DFT results

SrMnIn₃ in Pm-3m (+2% [001] uniaxial strain) was studied in N12-SX, where its total magnetic moment per atom equals 0.0 μB/atom.
Within GGA-PBEsol, La2Ni4CoSi3 in P-4m2 is found to have a total magnetic moment per atom of 0.2 μB/atom.
Eu₂H₃I in P-3m1 was studied in r²SCAN, where its total magnetic moment per atom equals 2.3 μB/atom.
Ti₂Mn₂Ir₂GaAl in P-4m2 (lattice parameters set to Ti₂Mn₂Co₂GaAl values) was studied in r²SCAN (remark: doubtful), where its total magnetic moment per atom equals 0.7 μB/atom.